Simulation summary

crystal & system & functional & remark & result \\
\hline
reaction SiH3CH3* → CH3* + SiH3* on Ru/Si-terminated CsCl-type RuSi(110) precovered with 8.2 CH3 per nm² & slab area 0.97 × 10⁻¹⁴ cm² per cell & optB88-vdW//rev-vdW-DF2 & the same calculation in rev-vdW-DF2 missed its lab check on clean surfaces' barriers; the saddle has no imaginary mode on a rigid slab; the surface itself rearranges; the layer rearranges into a higher form than its reference, and a lower one may exist; the saddle is mainly another motion than the bond's breaking & TS energy vs. gas-phase reactant 1.91 eV; transition-state destabilization relative to the clean surface, both energies referenced to the gas (positive = less stable) 2.02 eV \\
*SiI$_3$N(C(CH$_3$)(NCH$_3$))(CH$_3$) → *SiI$_2$N(C(CH$_3$)(NCH$_3$))(CH$_3$) + *I on CoSi$_2$(110) (Co/Si-term.) & - & harmonic transition-state theory on rev-vdW-DF2 & this method missed its lab check on barriers; a lower, chelated state may have been missed; the saddle has no imaginary mode on a rigid slab; DFT didn't follow the whole path & log10(k$_1$/s⁻¹), forward step, T = 200 °C 12.2; log10(k$_1$/s⁻¹), forward step, T = 300 °C 12.2; log10(k$_1$/s⁻¹), forward step, T = 400 °C 12.2 \\
reaction Ir(acac)(CO)2* + O* → Ir(CO)2* + CH3C(O)2CHC(CH3)O* on Ir(100) & acac: acetylacetonate & optB88-vdW//rev-vdW-DF2 & the same calculation in rev-vdW-DF2 missed its lab check; only an estimate, as no saddle converged & activation energy relative to the separately adsorbed reactants 0.91 eV \\
AlEt3 adsorbed on bare MgO(100) & coverage 0.71 per nm², intact & HSE06-D3//r2SCAN+rVV10 & not checked against measurements; counts from the monomer, though the vapour can be largely dimers & adsorption energy E$_{ads}$ (negative = exothermic) -2.47 eV \\
reaction Ni(EtCp)2* → Ni(EtCp)* + (EtCp)* on Al/Ni-terminated NiAl(110) precovered with 11.0 H per nm² & slab area 1.64 × 10⁻¹⁴ cm² per cell & optB88-vdW//rev-vdW-DF2 & the same calculation in rev-vdW-DF2 missed its lab check on clean surfaces' barriers; the clean surface's value is doubtful & transition-state destabilization relative to the clean surface, both energies referenced to the gas (positive = less stable) -0.10 eV \\
the reaction HCHO* → CH2* + O* on Ru(0001) precovered with 1.9 (EtCp) per nm² & 1.59 nm² cell & harmonic transition-state theory on optB88-vdW//rev-vdW-DF2 & the same calculation in rev-vdW-DF2 missed its lab check on clean surfaces' barriers & log10(k$_1$/s⁻¹), forward step, T = 200 °C 3.6; log10(k$_1$/s⁻¹), forward step, T = 300 °C 5.4 \\
2H polytype of WSe$_2$ (P63/mmc) with sulfur replacing 6.25% of the selenium (2.0×10²¹ dopant atoms per cm³) & layered bulk, neutral dopants in a periodic supercell, undoped r2SCAN+rVV10 lattice parameters, without SOC & LAK on r2SCAN+rVV10 geometries & not checked against measurements & undoped-host energy of the conduction valley 0.25 of the way from K toward H, measured from the CBM 0.263 eV; Δ(E$_{valley}$ − E$_{CBM}$) on doping for the conduction valley at fraction 0.25 from K toward H -0.039 eV; depth of the valence valley at K below the valence band edge in the undoped host 0.223 eV; change upon doping in how far the K valence valley lies below the VBM 0.040 eV \\
bixbyite Y$_2$O$_3$ & O–Al defect pair (O$_{\mathrm{i}}$–Al$_{\mathrm{Y}}$), charge +2, C1 symmetry, local vibrational mode: the 2nd highest of 3 & DFT-r2SCAN & its lab check passed, but had no case like this & ν$_{harm}$(¹⁸O) − ν$_{harm}$(¹⁶O) for isotopic substitution of the defect O -9.4 cm⁻¹ \\
amorphous Ga-Zn-O with Ga:Zn = 1:5 & Zn atom (bonded to 4 O; 2.58 Å from the defect) at interstitial H (charge +1; as a hydroxyl; nearest metals Zn at 2.4 Å, Zn at 2.4 Å, Zn at 2.5 Å, Zn at 2.6 Å and Zn at 2.8 Å) & DFT-r2SCAN & not checked against measurements; a learned potential made the glass; includes a lasting rearrangement of the glass; without the cell's charged background, about 0.2 eV higher per unit of positive charge; with the core hole its sign may differ & initial-state Zn 1s core-level shift (CLS) from the mean Zn binding energy in the defect-free film -0.01 eV; initial-state Zn 1s core-level binding energy shift relative to the same atom in the defect-free structure 0.26 eV \\
cubic In$_2$O$_3$ & Zn–Ge defect pair (Zn$_{\mathrm{In}}$–Ge$_{\mathrm{In}}$), charge +1, spin 1/2, on the In site with 6 O at a mean 2.18 Å and the In site with 6 O at a mean 2.19 Å, about C1 symmetry, nucleus: Ge with 6 O at 1.89 to 1.98 Å, part of the defect, 5.23 Å from the atom with the most spin & r2SCAN on HSE06 geometries & a lower, rearranged state exists; the isotropic part lacks core polarization & isotropic hyperfine coupling A$_{iso}$ of the ⁷³Ge nucleus 0.57 MHz; ⁷³Ge anisotropic hf coupling A$_{aniso}$ (A∥ = A$_{iso}$ + 2A_aniso) -0.03 MHz \\
aqueous conversion of [Pt(SO4)2(H2O)2]²⁻ (square planar, singlet, ligand bound by 2 sulfuryl O) to [Pt(SO4)2(H2O)]²⁻ (square planar, singlet, ligand bound by 3 sulfuryl O) & balanced by liquid water; ligand, in any protonation state: sulfate & LC-ωPBE-D3(BJ)/SMD//B3LYP-D4 with no outer waters & not checked against measurements & standard free energy change ΔG° at 25 °C 7.5 kJ/mol \\
Rh(OH)$_2$F$_4$ + H$_2$O → Rh(OH)$_3$F$_3$ + HF (gas-phase protonolysis) & - & r2SCAN-D4//ωB97X-D3(BJ) & the same calculation in ωB97M-V missed its lab check on activation energies & Δ‡H at 298 K (quartet path, vs. separated reactants) 82.8 kJ/mol \\